Calculated properties

Q: What does MACE-MPA-0 (machine-learned potential) give for Sr2Hf3O8 [No. 12]?
A: The bulk modulus is 106 GPa.